Calculations on Ag2CdSiO4 (space group P2/c) (temperature: 300) with Boltzmann equation in PET-MAD, on a structure that the potential relaxed and DFT didn't yield a fractional contribution of the wave-like channel to κph at T = 300 K from the BTE using a machine-learning potential (MLP) of 16 %, a 4ph share of the total scattering rate of heat-carrying phonons at 300 K (phonon BTE with an ML potential) of 18 % and a phonon MFP at 50% of cumulative κL at 300 K from the Boltzmann transport equation with an MLIP of 5.3 nm. Calculations on ceria (CeO2) (space group Fm-3m) with HSE06 yield a computed energy gap of 3.6 eV. Measurements on it find a band gap of 3.19 eV. With r2SCAN, we obtain for SrPd3Zn2 (space group P6/mmm) a formation energy of -0.7 eV/atom. Calculations on CoAsS (space group Pmn21) (temperature: 300) with Boltzmann equation in PET-OMat, on a structure that the potential relaxed and DFT didn't yield a fractional contribution of the wave-like channel to κph at T = 300 K from the BTE using a machine-learning potential (MLP) of 0.0 %, a 4ph share of the total scattering rate of heat-carrying phonons at 300 K (phonon BTE with an ML potential) of 4 % and a phonon MFP at 50% of cumulative κL at 300 K from the Boltzmann transport equation with an MLIP of 69.7 nm. With r2SCAN, we obtain for AgPbSeBr (space group P3m1) a magnetic moment per atom of 0.0 Bohr magnetons per atom. With r2SCAN+rVV10, we obtain for CaLaP (space group R3m) a mean atomic volume of 34 Å^3/atom. With r2SCAN, we obtain for Li4(BH4)Cl3 (space group P31c) (remark: without LO-TO splitting) a highest phonon wavenumber at q = 0 (without LO–TO splitting) of 2479 cm-1. With r2SCAN+rVV10, we obtain for Li2HgIn2 (space group I4/mmm) a theoretical density of 7.44 g/cm³, an E_compound − E_competing phases of 39 meV per atom, a cohesion energy of 2.14 eV/atom and a DOS at the Fermi level of 0.26 per eV per atom. With HSE06, we obtain for TeSeO4 (space group Ima2) a computed energy gap of 4.2 eV. With r2SCAN+U, we obtain for NiMnIn2O6 (space group R3) a magnetic moment per atom of 0.5 Bohr magnetons per atom. Calculations on Ba2TiSi2O8 (space group P4bm) with DD-r2SCANH with spin-orbit coupling yield a computed energy gap of 7.7 eV. With r2SCAN, we obtain for SrCd2Bi2 (space group P-3m1) a formation energy of -0.5 eV/atom. With r2SCAN+rVV10, we obtain for NaZnPS4 (space group I-4) a magnetic moment per atom of 0.0 Bohr magnetons per atom. Calculations on Sc3CdC (space group Pm-3m) with r2SCAN yield a theoretical density of 4.56 g/cm³, an E_compound − E_competing phases of -90 meV per atom, a cohesion energy of 4.72 eV/atom and a DOS at the Fermi level of 0.62 per eV per atom. Calculations on RuCu2AlSi (space group I4mm) with r2SCAN yield a theoretical density of 7.65 g/cm³, a cohesion energy of 4.86 eV/atom and a DOS at the Fermi level of 0.263 per eV per atom. Calculations on Rb2PtSe2 (space group Immm) with r2SCAN+rVV10 yield a formation energy of -1.1 eV/atom. Calculations on InOI (space group Pmmn) with r2SCAN yield a magnetic moment per atom of 0.0 Bohr magnetons per atom. Calculations on YRhSe3 (space group Cmcm) with r2SCAN yield a formation energy of -1.3 eV/atom. Calculations on A15 Nb3Ir with r2SCAN yield a theoretical density of 11.46 g/cm³, an E_compound − E_competing phases of -115 meV per atom, a cohesion energy of 7.09 eV/atom and a DOS at the Fermi level of 0.54 per eV per atom. In the lab, it shows a density of 11.52 g/cm³. Calculations on NaI3Br3 (space group P1) with r2SCAN yield a formation energy of -0.5 eV/atom. With r2SCAN+rVV10, we obtain for Na2SiP2 (space group Ibam) a formation energy of -0.5 eV/atom. Calculations on Hg2CdSnF6 (space group Pnnm) with HSE06 yield a computed smallest direct gap of 3.31 eV. With r2SCAN, we obtain for LiMgHfH5 (space group P3m1) a mean atomic volume of 9 Å^3/atom. With r2SCAN+rVV10, we obtain for CaGa2O2Se2 (space group P-3m1) a computed energy gap of 2.9 eV. With r2SCAN, we obtain for C14 YOs2 (space group P63/mmc) a solar absorptivity of a planar surface of 37 %, a plasmonic figure of merit −ε′/ε″ at 250 nm of 0.36, a spectral reflectance at 250 nm of 53 % and a reflectance difference between polarizations at 250 nm of 1 points. With r2SCAN, we obtain for ZrTa2Tc2Os (space group P3m1) a theoretical density of 14.14 g/cm³, an E_compound − E_competing phases of 28 meV per atom, a cohesion energy of 7.61 eV/atom and a DOS at the Fermi level of 0.21 per eV per atom. Calculations on LiMgPtP (space group F-43m) with r2SCAN yield a formation energy of -0.6 eV/atom. With r2SCAN+D4, we obtain for CdSb2S3Br2 (space group C2/m) a magnetic moment per atom of 0.0 Bohr magnetons per atom. Calculations on TlC2O2 (space group Fmm2) with r2SCAN+rVV10 yield a formation energy of -0.6 eV/atom. Calculations on TiMoNi6 (space group P-6m2) with r2SCAN yield a formation energy of -0.2 eV/atom. Calculations on Nb5W (space group Cmmm) with isotropic Eliashberg theory in PBEsol yield an isotropic Migdal–Eliashberg critical temperature of 7.5 K. With r2SCAN, we obtain for CaPb2F6 (space group P-3m1) a theoretical density of 6.54 g/cm³ and a cohesion energy of 4.54 eV/atom.